{"formula": "MoHf2SiC4", "sg": "P3m1", "xc": "PET-OMAD-S (machine-learned potential)", "minimum optical phonon frequency ω_min at the Γ point (imaginary modes negative) [cm⁻¹]": 46.07}